DFT results

Q: What does HSEsol give for the neutral In_Nb defect in Mg₂NbRh₄In intermetallic [P4/mmm, no. 123] (supercell size: 32 atoms)?
A: The near-Fermi-level density of states (DOS, window half-width ≈ 0.4 eV) is 0.182 states/eV per atom.

Task: estimate the r²SCAN result for the (110) surface of BaSiF6 [Fm-3m] (6.0 Å film).
Answer: E_vac − E_CBM 1.7 eV

Q: What does r²SCAN give for the (010) surface of Ga3Al2As3Sb2 [Cm] (4.1 Å film)?
A: The ionization energy is 5.4 eV.

Q: What does PBEsol+DMFT give for Ni₁₀Pd₂Pt₂CoMn [I4/mmm, no. 139]?
A: The largest paramagnetic-state d-shell local moment at long times is 3.758 Bohr magnetons and the maximum short-time (τ = 0) d-shell moment is 3.882 Bohr magnetons.

Task: estimate the r2SCAN+rVV10 result for the neutral V_Te defect in WSeTe [Pmmn, no. 59] (supercell size: 24 atoms).
Answer: avg. 1NN radial relaxation around the defect (+ outward, − inward) -0.131 Å and displacement d_max of the most displaced host atom 0.161 Å

Q: What does r²SCAN give for the neutral Agᵢ defect in ZnN₆ (zinc nitride) [P1, no. 1] (28-atom supercell, Zn-rich conditions)?
A: The formation energy is 2.8 eV.

Q: What does SevenNet-0 (machine-learned potential) give for Co substituting for Fe in FeRhNi6 [P4/mmm] (1 in 4)?
A: The energy of substitution is 0.3 eV.

Q: What does rVV10 give for Bi substituting for Te (site 6 of 7) in Zr3TiSeTe7 [P3m1] (1 in 21)?
A: The near-Fermi-level density of states (DOS, window half-width ≈ 0.4 eV) is 0.514 states/eV per atom.

Q: What does r2SCAN+SOC give for Hg substituting for In (10-fold site) in BaRh2In9 [P6/mmm] (1 in 18) (remark: doubtful: it includes the strain energy of another functional's geometry)?
A: The energy of substitution is 0.0 eV.

Task: estimate the HSE result for the I_Te defect (site 2 of 3) in Sc₃SiTe₂ [C2/m, no. 12] (sublattice concentration 1/12).
Answer: near-Fermi-level density of states (DOS, window half-width ≈ 0.4 eV) 0.347 states/eV per atom

Task: estimate the r2SCAN+rVV10 result for the neutral V_Ca defect in a sheet of CaO₄Cl₂ (vs. pure elements, 28 atoms/cell).
Answer: formation energy 9.1 eV

Task: estimate the PET-OMat-S (machine-learned potential) result for CaB₂C₂ [I4/mcm, no. 140].
Answer: formation enthalpy -0.4 eV per atom

Task: estimate the HSE result for the Sr₃SiCl₂(010) surface [Immm, no. 71] (13.2 Å thick film).
Answer: E_surf 0.2 J m-2

Task: estimate the PET-MAD-S 1.6 (machine-learned potential) result for the (110) face of La₃AuGa₂ intermetallic [P4/mmm, no. 123] (5.3 Å thick film).
Answer: E_surf 0.8 J m-2

Q: What does GGA-PBEsol give for the (112̄0) face of PdSe (palladium selenide) [R3m, no. 160] (21.2 Å thick film)?
A: The E_surf is 0.6 J m-2.

Task: estimate the HSEsol result for HfZr2S6 [P-31m].
Answer: theoretical min. direct gap 2.407 eV